First-principles data

Cr2B3 in Cmcm, start: r²SCAN | G0W0 from r2SCAN | lifetime of electrons at 2 eV by G0W0 2.9 fs | inelastic mean free path of electrons at 2 eV by G0W0 0.93 nm | lifetime of holes at 2 eV by G0W0 4.5 fs | inelastic mean free path of holes at 2 eV by G0W0 1.6 nm | inelastic mean free path of electrons at 5 eV by G0W0 0.5 nm
orthorhombic Ca4GaSn3 in #25 | G0W0 from r2SCAN | lifetime of electrons at 2 eV by G0W0 5.2 fs | inelastic mean free path of electrons at 2 eV by G0W0 2.29 nm | inelastic mean free path of electrons at 5 eV by G0W0 0.5 nm | lifetime of holes at 2 eV by G0W0 3.5 fs | inelastic mean free path of holes at 2 eV by G0W0 1.3 nm
tetragonal Cr5B3 in #140 | G0W0 from r2SCAN | lifetime of electrons at 2 eV by G0W0 3.23 fs | inelastic mean free path of electrons at 2 eV by G0W0 0.5 nm | inelastic mean free path of electrons at 5 eV by G0W0 0.3 nm | lifetime of holes at 2 eV by G0W0 7.8 fs | inelastic mean free path of holes at 2 eV by G0W0 1.3 nm
Sc3Pt2 in P-3m1 | G0W0 from r2SCAN | lifetime of electrons at 2 eV by G0W0 4.8 fs | inelastic mean free path of electrons at 2 eV by G0W0 1.1 nm | inelastic mean free path of electrons at 5 eV by G0W0 0.3 nm | lifetime of holes at 2 eV by G0W0 2.8 fs | inelastic mean free path of holes at 2 eV by G0W0 1.4 nm
cubic TaW3 in #225 | G0W0 from r2SCAN | lifetime of electrons at 2 eV by G0W0 20.9 fs | inelastic mean free path of electrons at 2 eV by G0W0 16.8 nm | inelastic mean free path of electrons at 5 eV by G0W0 1.3 nm | lifetime of holes at 2 eV by G0W0 10.1 fs | inelastic mean free path of holes at 2 eV by G0W0 4.4 nm
orthorhombic Ti2PtN in #63 | G0W0 from r2SCAN | lifetime of electrons at 2 eV by G0W0 5.4 fs | inelastic mean free path of electrons at 2 eV by G0W0 1.3 nm | inelastic mean free path of electrons at 5 eV by G0W0 0.3 nm | lifetime of holes at 2 eV by G0W0 7.8 fs | inelastic mean free path of holes at 2 eV by G0W0 1.97 nm
Pd4Au3 in C2/m, start: r²SCAN | G0W0 from r2SCAN | lifetime of electrons at 2 eV by G0W0 8.6 fs | inelastic mean free path of electrons at 2 eV by G0W0 10.7 nm | lifetime of holes at 2 eV by G0W0 1.6 fs | inelastic mean free path of holes at 2 eV by G0W0 0.4 nm | inelastic mean free path of electrons at 5 eV by G0W0 3.1 nm
Pd5ZnP in P4/mmm | G0W0 from r2SCAN | lifetime of electrons at 2 eV by G0W0 12.8 fs | inelastic mean free path of electrons at 2 eV by G0W0 8.8 nm | inelastic mean free path of electrons at 5 eV by G0W0 2.41 nm | lifetime of holes at 2 eV by G0W0 5.3 fs | inelastic mean free path of holes at 2 eV by G0W0 1.2 nm